First-principles data

Within SevenNet-l3i5 (machine-learned potential), monoclinic Cu2InAlO4 in #12 (remark: without LO-TO splitting) is found to have a top optical phonon of 699 cm⁻¹.

CdHgZnS3 in P3m1 was studied in DFT-PBEsol (remark: without LO-TO splitting), where its top optical phonon equals 321 cm⁻¹.

KY2AgO4 in C2/m was studied in DFT-PBEsol (remark: without LO-TO splitting), where its top optical phonon equals 493 cm⁻¹.

orthorhombic W2Co2BP in #31 was studied in MACE-MPA-0 (machine-learned potential) (remark: without LO-TO splitting), where its top optical phonon equals 518 cm⁻¹.